Calculated properties

In1 N8 Sc4 Y3 (space group Pmmm, No. 47), neutral V_Y (site 2 of 3), 32-atom cell, chemical potentials of the pure elements
functional: DFT (PBE)
remark: doubtful: it includes the strain energy of another functional's geometry
formation energy: 8.8 eV

(001)-oriented rock-salt hafnium(IV) carbide surface (space group Fm-3m, No. 225), d_slab = 11.5 Å
functional: DFT (PBEsol)
average DOS within approximately ±0.2 eV of the Fermi level: 0.148 states/eV per atom

Lu2 Nb1 O8 Ta1 (space group P2, No. 3)
functional: hybrid DFT (HSE06)
calculated largest energy gap near the Fermi level: 5.167 eV
calculated occupied-unoccupied gap: 5.167 eV

LaI (space group P63/mmc), (11-20) surface, 8.0 Å film
functional: r2SCAN+rVV10
vacuum work function: 2.3 eV

Na2CuO2 (space group Immm)
functional: DFT (r2SCAN)
maximum site-projected spin moment: 0.566 μB

Al1 As2 Ga2 P1 (space group Cm, No. 8)
functional: SCAN
remark: doubtful
electron effective mass m*: 0.10 m0

Mg1 O4 Sn3 (space group Pmm2, No. 25), two-dimensional structure, 1 layer thick
functional: r2SCAN+D3(BJ)
remark: doubtful
CBM depth below vacuum: 2.6 eV

Bi2 Si1 Zn1 (space group I-42d, No. 122)
functional: DFT (r2SCAN)
density: 6.941 g cm⁻³
mean nearest-neighbour distance: 2.705 Å
lattice parameter along the a axis: 6.282 Å
unit-cell parameter c: 12.40 Å
mean separation ⟨d⟩ between zinc and its 4 closest neighbors: 2.714 Å

S1 Se1 Sn2 Te2 (space group P3m1, No. 156), Bi_Te (site 1 of 2), 1 in every 8 substituted
functional: r2SCAN+rVV10
average DOS within approximately ±0.4 eV of the Fermi level: 0.318 states/eV per atom

rhombohedral dibismuth triselenide (space group R-3m, No. 166), two-dimensional structure, 2 monolayers
functional: PBE+D3
CBM depth below vacuum: 5.1 eV

InGa3Se2S2 (space group P3m1)
functional: revTPSS
remark: doubtful: it includes the strain energy of another functional's geometry
ΔE_mix vs. P-6m2 In2SeS and P-6m2 Ga2SeS: 24.14 meV/atom

ordered Sn0.5Ge0.5Se (space group P2_1/m, No. 11), two-dimensional structure, 2 monolayers
functional: HSE06@PBE
ionization potential (IP): 4.9 eV

silver aluminium diselenide (space group I2_12_12_1, No. 24), Cd_Ag, -1.5% (100) epitaxial strain, dopant fraction 1/8
functional: DFT (PBE)
substitution energy: 0.6 eV

6H-carborundum (space group P6_3mc, No. 186), P_C (site 2 of 3), 1 in every 24 substituted
functional: WC
remark: doubtful: it includes the strain energy of another functional's geometry
substitution energy: 2.5 eV

Pb4S3Se (space group R-3m), P substituting for S (site 2 of 2), 1 in 12
functional: DFT (PBE)
substitution energy: 1.8 eV

Al6 Ta1 Ti1 (space group Cmmm, No. 65), neutral V_Al (site 3 of 3), 32-atom cell, chemical potentials of the pure elements
functional: DFT (LDA)
formation energy: 2.4 eV